Y$_2$PdN$_2$ in I4/mmm by r²SCAN → K$_0$ 152 GPa
Na$_2$SeO$_4$ in Fddd by r²SCAN → K$_0$ 43 GPa
La$_8$NiAl$_2$ in C2/m by r²SCAN → K$_0$ 42 GPa
RuCuSn$_4$ in I4/mcm by r²SCAN → K$_0$ 102 GPa
BCuNi3Sc in P6/mmm, no. 191 by r²SCAN → K$_0$ 174 GPa
Mg3PdPt2Ga3 in P-62m by r²SCAN → K$_0$ 99 GPa
Ba2In2Sn3 in C2/m by r²SCAN → K$_0$ 36 GPa
LaTa$_6$Sn$_6$ in P6/mmm by r²SCAN → K$_0$ 138 GPa